{"compound": "3C-silicon carbide", "system": "As interstitial, q = +1, S = 2/2, without phonon–carrier scattering, n_def = 1×10²⁰ cm⁻³", "method": "r2SCAN + T-matrix and Boltzmann transport", "remark": "this method missed its lab check on dopants that give free carriers; the defect's scattering is probably a little low; leaves out scattering by the defect's spin or reorientation", "average inverse phonon lifetime due to defects at 2 THz [ns⁻¹]": 1.6, "average inverse phonon lifetime due to defects at 3 THz [ns⁻¹]": 13, "average inverse phonon lifetime due to defects at 4 THz [ns⁻¹]": 120, "average inverse phonon lifetime due to defects at 6 THz [ns⁻¹]": 410, "average inverse phonon lifetime due to defects at 8 THz [ns⁻¹]": 230, "average inverse phonon lifetime due to defects at 12 THz [ns⁻¹]": 150}
{"compound": "monoclinic gallium oxide", "system": "La-for-Ga substitution, neutral defects on octahedrally coordinated Ga sites at 1×10²⁰ cm⁻³", "method": "HSE06 (partly with r2SCAN force constants) + T-matrix and Boltzmann transport", "remark": "the same calculation in r2SCAN missed its lab check", "average inverse phonon lifetime due to defects at 1.5 THz [ns⁻¹]": 180, "average inverse phonon lifetime due to defects at 2 THz [ns⁻¹]": 37, "average inverse phonon lifetime due to defects at 3 THz [ns⁻¹]": 120, "average inverse phonon lifetime due to defects at 4 THz [ns⁻¹]": 91, "average inverse phonon lifetime due to defects at 6 THz [ns⁻¹]": 89}